Calculated properties

When n-type carriers in SrGaAlSe4 (space group P4/nbm) is calculated with r²SCAN+SOC, the maximum power factor divided by relaxation time at 300 K is 4.3 ×10¹⁰ W/(m K² s), the maximum power factor divided by relaxation time at 600 K is 15 ×10¹⁰ W/(m K² s) and the maximum power factor divided by relaxation time at 900 K is 27 ×10¹⁰ W/(m K² s). We ran HSE06+SOC on hole carriers in willemite (Zn2SiO4) and found that its maximum power factor divided by relaxation time at 300 K is 5.4 ×10¹⁰ W/(m K² s), its maximum power factor divided by relaxation time at 600 K is 8.8 ×10¹⁰ W/(m K² s) and its maximum power factor divided by relaxation time at 900 K is 9.3 ×10¹⁰ W/(m K² s). We ran HSE06+SOC on electrons in KYGeS4 (space group P21) and found that its maximum power factor divided by relaxation time at 300 K is 10 ×10¹⁰ W/(m K² s), its maximum power factor divided by relaxation time at 600 K is 18 ×10¹⁰ W/(m K² s) and its maximum power factor divided by relaxation time at 900 K is 23 ×10¹⁰ W/(m K² s). When holes in Sr3WN4 (space group Pmn21) is calculated with r²SCAN+SOC, the maximum power factor divided by relaxation time at 300 K is 7.2 ×10¹⁰ W/(m K² s), the maximum power factor divided by relaxation time at 600 K is 18 ×10¹⁰ W/(m K² s) and the maximum power factor divided by relaxation time at 900 K is 23 ×10¹⁰ W/(m K² s). We ran HSE06+SOC on n-type carriers in TeS2 (space group C2) and found that its peak thermoelectric power factor per relaxation time at 300 K for a thermopower magnitude of 100 μV/K or more is 7.2 ×10¹⁰ W/(m K² s). We ran HSE06+SOC on electrons in La2Ag2Ti3O10 (space group I4/mmm) and found that its maximum power factor divided by relaxation time at 300 K is 4.1 ×10¹⁰ W/(m K² s), its maximum power factor divided by relaxation time at 600 K is 12 ×10¹⁰ W/(m K² s) and its maximum power factor divided by relaxation time at 900 K is 22 ×10¹⁰ W/(m K² s). We ran r²SCAN+SOC on hole carriers in ordered CuGaTe1.5S0.5 (space group C2) (remark: The undoped crystal's own electrons and holes change the coefficient by 10 μV/K or more up to 10¹⁸ per cm³ at 900 K, and the second set's often at heavier doping and lower temperature too. Those values hang on the gap, and on giving electrons and holes the same relaxation time. r2SCAN usually makes a gap too narrow. HSE06 gives these bands a gap of 1.36 eV) and found that its peak thermoelectric power factor per relaxation time at 300 K for a thermopower magnitude of 100 μV/K or more is 5.7 ×10¹⁰ W/(m K² s) and its peak thermoelectric power factor per relaxation time at 600 K for a thermopower magnitude of 100 μV/K or more is 24 ×10¹⁰ W/(m K² s). We ran r²SCAN+SOC on hole carriers in spinel Ge3N4 and found that its maximum power factor divided by relaxation time at 300 K is 77 ×10¹⁰ W/(m K² s), its maximum power factor divided by relaxation time at 600 K is 100 ×10¹⁰ W/(m K² s) and its maximum power factor divided by relaxation time at 900 K is 110 ×10¹⁰ W/(m K² s).